rev-vdW-DF2 run on the reaction MoCl2* → MoCl* + Cl* on Mo(321) finished: TS Mo···Cl distance (bond cleavage) = 2.72 Å, magnitude of the TS imaginary frequency with the slab atoms held fixed = 81 1/cm, Q_ads^TS (Bader, net) = -0.99 e, ZPE correction to Ea,fwd = -0.02 eV
rev-vdW-DF2 run on the reaction MoO2Cl2* → MoO2Cl* + Cl* on Si-terminated tetragonal MoSi2(112) precovered with 7.3 O per nm², 1.24 nm² cell (remark: the layer has a lower arrangement that the search missed; the surface itself rearranges; may include a further rebuilding of the surface) finished: TS Mo···Cl distance (bond cleavage) = 3.12 Å, magnitude of the TS imaginary frequency with the slab atoms held fixed = 61 1/cm, Q_ads^TS (Bader, net) = -3.22 e, ZPE correction to Ea,fwd = -0.01 eV